DFT results

KEr2CuSe4 (Cmcm) / r2SCAN meta-GGA / energy given off on taking up O2 6.46 eV per molecule / mass that the first step takes up as O2 2.1 %
IrVO4 (P-421m) / r2SCAN meta-GGA / magnetic moment 0.0 μB/atom
PbCdSe2 (R-3m) / r²SCAN+rVV10 / magnetic moment 0.0 μB/atom
K2NiO2 (Immm), spin-paired calculation / r²SCAN+rVV10 / density 3.66 g/cm³ / cohesive energy 3.79 eV/atom
Te3S9 (R3) / r²SCAN+rVV10 (remark: the crystal is unstable) / energy given off on taking up O2 3.77 eV per molecule
zircon-type PuSiO4 / r2SCAN meta-GGA / volume 13 Å³/atom
HgAlCrS4 (Imma) / r2SCAN meta-GGA / calculated band gap 1.4 eV
CaAg3Si2 (P6/mmm) / r2SCAN meta-GGA / magnetic moment 0.0 μB/atom